{"compound": "rutile TiO2", "space_group": "P42/mnm", "system": "Cr on Ti's site, net spin 2 μB at charge 0 and 3 μB at charge -1", "method": "HISS", "remark": "depends on the cell's size; such values missed their lab check", "vertical transition energy for radiative electron capture, initial charge state 0 [eV]": 1.80, "Franck-Condon photoionization energy for electron release from charge -1 [eV]": 4.08}
{"compound": "β-gallium sesquioxide", "space_group": "C2/m, #12", "system": "F_O-V_Ga complex, on the Ga site with 4 O neighbours at a mean 1.84 Å and the O site with 3 Ga neighbours at a mean 1.91 Å, net spin 1 μB at charge -1 and 0 μB at charge -2, in a metastable form at charge -2", "method": "DD-r2SCAN", "remark": "the host also self-traps holes; such values missed their lab check", "Eem^vert (h⁺ capture, initial q = -2) [eV]": 1.74, "vertical optical ionization energy, hole to the valence band, initial charge state -1 [eV]": 4.46}
{"compound": "β-trisilicon tetranitride", "system": "Mg_Si-Si_N complex, on the N site with 3 Si neighbours at a mean 1.74 Å, net spin 1 μB at charge -2 and 0 μB at charge -3", "method": "DFT-r2SCAN", "remark": "the pair isn't bound at some charges; such energies were too low in their lab check", "vertical transition energy for radiative electron capture, initial charge state -2 [eV]": 0.20, "Franck-Condon photoionization energy for electron release from charge -3 [eV]": 2.40, "Eem^vert (h⁺ capture, initial q = -3) [eV]": 2.59, "vertical optical ionization energy, hole to the valence band, initial charge state -2 [eV]": 4.78}
{"compound": "tetragonal strontium titanium trioxide", "space_group": "I4/mcm, #140", "system": "Cu_Ti center, net spin 2 μB at charge -1 and 1 μB at charge -2", "method": "DFT-r2SCAN", "remark": "depends on the cell's size; may include a distortion of the host itself; such energies were too low in their lab check", "vertical transition energy for radiative electron capture, initial charge state -1 [eV]": 0.26, "Franck-Condon photoionization energy for electron release from charge -2 [eV]": 1.91, "Eem^vert (h⁺ capture, initial q = -2) [eV]": 0.39, "vertical optical ionization energy, hole to the valence band, initial charge state -1 [eV]": 2.04}